Q: What does DFT-r2SCAN give for sodium at the bismuth position in rhombohedral BiAlO3 (1 in 8)?
A: The substitution energy is 1.6 eV.

Q: What does r2SCAN+rVV10 give for nickel at the cobalt position in Al1 Co2 Ta1 in Fm-3m, No. 225 (1 in 16) (remark: doubtful: it includes the strain energy of another functional's geometry)?
A: The substitution energy is 0.1 eV.

Task: estimate the r2SCAN+SOC result for Hg substituting for Al (site 1 of 2) in Nb12MoAl3 in Pmmm (1 in 6).
Answer: substitution energy 0.8 eV

Q: What does DFT-PBEsol give for silicon at the carbon position in C2 Ge1 Hf4 P1 in P-6m2, No. 187 (1 in 8)?
A: The substitution energy is 2.6 eV.

Q: What does DFT-HSE06 give for magnesium at the beryllium position (site 2 of 2) in As4 Be2 Si1 Sn1 in I-4, No. 82 (1 in 10) (remark: doubtful: it includes the strain energy of another functional's geometry)?
A: The substitution energy is -0.3 eV.

Task: estimate the vdW-DF3-opt1 result for tin at the indium position (next to 4 Ga and 8 In) in Bi1 Ga1 In6 in P4/mmm, No. 123 (1 in 24) (remark: doubtful: it includes the strain energy of another functional's geometry).
Answer: substitution energy 0.2 eV

Q: What does rVV10 give for indium at the molybdenum position (site 1 of 2) in Mo2 S8 Sn1 V1 in P3m1, No. 156 (1 in 6)?
A: The substitution energy is 3.8 eV.

Q: What does DFT-HSE06 give for lead at the aluminum position (site 2 of 2) in Al4 In1 La5 in P4/mmm, No. 123 (1 in 16)?
A: The substitution energy is -0.3 eV.

Q: What does DFT-r2SCAN give for gallium at the boron position (9-fold site) in B4 Fe3 in Immm, No. 71 (1 in 20)?
A: The substitution energy is 2.6 eV.

Q: What does DFT-HSE06 give for phosphorus at the carbon position (next to 3 Nb and 3 Zr) in Al2 C2 Nb3 Zr1 in P3m1, No. 156 (1 in 8)?
A: The substitution energy is 1.3 eV.

Task: estimate the DFT-HSE06 result for chlorine at the oxygen position (site 3 of 4) in Ge3 O8 Sn1 in P2/m, No. 10 (1 in 32) (remark: doubtful: it includes the strain energy of another functional's geometry).
Answer: substitution energy 5.3 eV

Q: What does DFT-r2SCAN give for fluorine at the oxygen position (site 3 of 4) in Ba1 Ga4 O7 in C2/c, No. 15 (1 in 14)?
A: The substitution energy is 1.1 eV.

Q: What does r2SCAN+D3(BJ)-ATM give for Ag substituting for Mg in MgZrIn6 in P4/mmm (1 in 4)?
A: The substitution energy is 0.6 eV.

Task: estimate the DFT-r2SCAN result for Na substituting for Li (site 1 of 2) in hexagonal LiO in P63/mmc (1 in 36).
Answer: substitution energy 0.9 eV

Q: What does DFT-r2SCAN give for platinum at the palladium position in Au1 In4 Pd1 Sr2 in Amm2, No. 38 (1 in 4)?
A: The substitution energy is -0.4 eV.

Q: What does DFT-r2SCAN give for lead at the sodium position in Ag2 Al1 F6 Na1 in R-3, No. 148 (1 in 4)?
A: The substitution energy is 3.6 eV.

Q: What does OFR2 give for gallium at the zinc position in Mg4 Ni1 Zn1 in Fmmm, No. 69 (1 in 4) (remark: doubtful: it includes the strain energy of another functional's geometry)?
A: The substitution energy is -0.2 eV.

Q: What does r2SCAN-L give for Zn substituting for Ge in A15 Mo3Ge in Pm-3n (1 in 8) (remark: doubtful: it includes the strain energy of another functional's geometry)?
A: The substitution energy is 0.2 eV.

Q: What does PET-MAD-S 1.6 (machine-learned potential) give for germanium at the arsenic position (8-fold site) in Ag4 As3 Sb1 Sr2 in C222, No. 21 (1 in 9)?
A: The substitution energy is 0.1 eV.

Q: What does DFT-PBEsol give for magnesium at the titanium position in Sn1 Ti3 in Pm-3m, No. 221 (1 in 24)?
A: The substitution energy is 0.4 eV.

Task: estimate the DFT-PBEsol result for aluminum at the zinc position (site 2 of 4) in Hg1 Te5 Zn4 in Cm, No. 8 (1 in 12) (remark: doubtful).
Answer: substitution energy 1.1 eV

Q: What does DFT-HSE06 give for rhenium at the antimony position in Cu3 Sb1 Se4 in I-42m, No. 121 (1 in 4) (remark: doubtful: the run may have ended in a false, metastable or unconverged electronic or spin state)?
A: The substitution energy is 1.5 eV.

Q: What does DFT-HSE06 give for indium at the tin position (next to 2 Ge and 2 Sn) in Ge4 Si1 Sn3 in Pmm2, No. 25 (1 in 12)?
A: The substitution energy is 0.2 eV.

Q: What does DFT-HSE06 give for tin at the silicon position in Au1 Si1 Sr1 in P-6m2, No. 187 (1 in 8) (remark: doubtful: it includes the strain energy of another functional's geometry)?
A: The substitution energy is -0.2 eV.